Calculated properties

| formula | case | method | remark | isotropic hyperfine parameter a(⁶⁹Ga) [MHz] | b(⁶⁹Ga) (axial hf term, A∥ = a + 2b) [MHz] |
|---|---|---|---|---|---|
| GaN | manganese-indium pair (MnGa–InGa), charge 0, spin 2, about Cs symmetry, nucleus: Ga with 4 N at 1.94 Å, 3.26 Å from the atom with the most spin, mean of 2 alike | r2SCAN on HSE06 geometries | the isotropic part lacks core polarization; in a test radical the isotropic part was over 25% off the all-electron value | 12.8 | 0.72 |